Calculated properties

We ran HSE12s on CsNO3 (R3m) and found that its computed band gap is 5.78 eV. We ran DFT-PBEsol on davemaoite (calcium metasilicate) (#221) and found that its lowest optical phonon at the zone centre (negative if imaginary) is 216.7 cm⁻¹, its mean electronic relative permittivity is 3.844, its long-wavelength refractive index (mean over directions) is 1.961 and its birefringence (extraordinary less ordinary index) is 0.000. Measurements on CaSiO3 (wollastonite, P-1) find a refractive index of 1.6 (at 589 nm) and a size of the birefringence of 0.0135 (single crystal, average value for the natural mineral). We ran DFT (LDA) on LiAlTe₂ (lithium aluminum telluride) (#122) and found that its computed band gap is 2.25 eV. We ran optPBE-vdW on Zr₃S₅Te (#156) and found that its volume is 24.9 Å³/atom.